We ran TASK on B2 RuAl (space group Pm-3m) (+1.6% biaxial strain in the (110) plane, other dimensions held) and found that its N(E) within ~0.2 eV of E_F is 0.739 states/eV per atom and its average electron speed at the Fermi level is 6.012 10⁵ m/s.
When Ti2Mo3 (space group C2/m) is calculated with rev-vdW-DF2, the N(E) within ~0.2 eV of E_F is 1.052 states/eV per atom.
When SnCu₆ (space group R3̄m) is calculated with r²SCAN, the N(E) within ~0.2 eV of E_F is 0.276 states/eV per atom.
When Ni₂GeSi (space group P4/nmm) (+3% biaxial strain in (001), no Poisson relaxation) is calculated with LDA (remark: doubtful), the N(E) within ~0.2 eV of E_F is 0.330 states/eV per atom.
When anti-ThCr2Si2-type BiGd₂O₂ (+1% (001) biaxial strain) is calculated with HSE06, the N(E) within ~0.2 eV of E_F is 0.109 states/eV per atom, the electron spin polarization in an energy window around E_F is -1.70 %, the maximum local spin moment is 6.935 μ_B, the E_strained − E_unstrained is 2.357 meV/atom and the mean biaxial stress (tension positive) is 1.748 GPa.
We ran r²SCAN on IrV₅Si₂ (space group P4̄m2) and found that its N(E) within ~0.2 eV of E_F is 0.625 states/eV per atom.
When Ca2MnBiO6 (space group C2/m) (-0.8% uniaxial strain along [010]) is calculated with r²SCAN, the N(E) within ~0.2 eV of E_F is 0.187 states/eV per atom, the electron spin polarization in an energy window around E_F is 4.48 %, the maximum local spin moment is 2.926 μ_B, the E_strained − E_unstrained is 0.552 meV/atom and the longitudinal stress in uniaxial tension (+) or compression (−) is -1.555 GPa.
We ran LDA on V₂Ti₂SiGe (space group I4mm) and found that its N(E) within ~0.2 eV of E_F is 0.592 states/eV per atom.
When Co2V2Se3S3 (space group Pm) is calculated with r²SCAN, the N(E) within ~0.2 eV of E_F is 0.469 states/eV per atom.
When In₅MnYb (space group P4/mmm) is calculated with PBEsol (remark: doubtful: two programs disagree under PBEsol), the N(E) within ~0.2 eV of E_F is 0.481 states/eV per atom.
When Ni₂RuInC (space group P4/mmm) is calculated with PBEsol, the N(E) within ~0.2 eV of E_F is 0.504 states/eV per atom, the polycrystalline shear modulus in the Voigt-Reuss-Hill approximation is 92.84 GPa, the VRH-averaged elastic modulus E is 245.5 GPa, the single-crystal elastic constant C11 is 340.9 GPa, the single-crystal elastic constant C12 is 187.3 GPa and the single-crystal elastic constant C13 is 131.4 GPa.
We ran HSE12s on Ni₄CoPd₂ (space group Imm2) (constrained to the Fe₂CoNi₄ lattice) and found that its N(E) within ~0.2 eV of E_F is 0.283 states/eV per atom, its electron spin polarization in an energy window around E_F is -27.52 % and its maximum local spin moment is 2.402 μ_B.
We ran r²SCAN on Ga₃PdCa₃Ge₂ (space group P6̄2m) (+2% (0001) biaxial strain) and found that its N(E) within ~0.2 eV of E_F is 0.290 states/eV per atom, its E_strained − E_unstrained is 5.601 meV/atom and its mean biaxial stress (tension positive) is 2.329 GPa.
We ran OFR2 on AgYSi (space group P6₃/mmc) and found that its N(E) within ~0.2 eV of E_F is 0.356 states/eV per atom.
We ran r²SCAN on Sn₂InNi₂ (space group P3m1) and found that its N(E) within ~0.2 eV of E_F is 0.472 states/eV per atom.
We ran LDA on Ba2ScMoO6 (space group Fm-3m) and found that its N(E) within ~0.2 eV of E_F is 0.292 states/eV per atom.